First-principles data

1. Ru(chd)(CO)3 adsorbed on Ru(10-15) precovered with 11.8 H per nm², 1.69 nm² cell, chd: 1,3-cyclohexadiene: rev-vdW-DF2 (remark: this method missed its lab check on clean surfaces; an adsorbed state may be short-lived; it may split as it lands; it binds differently on the clean surface) change in adsorption energy relative to the clean surface (positive = weaker binding) 1.99 eV
2. SiH₂Cl on Si-terminated IrSi(011) (cell axes b < a < c) pre-covered with 8.9 Cl/nm², 1.57 nm² of surface per periodic cell: rev-vdW-DF2 (remark: the layer rearranges into a higher form than its reference, and a lower one may exist) smallest bond length between Si of the adsorbate and Ir of the surface 2.31 Å, smallest bond length between H of the adsorbate and Ir of the surface 1.80 Å, smallest bond length between Cl of the adsorbate and Si of the surface 2.29 Å, max. Si-H bond length (adsorbate) 1.65 Å, d(Si–Cl) in the adsorbate 2.30 Å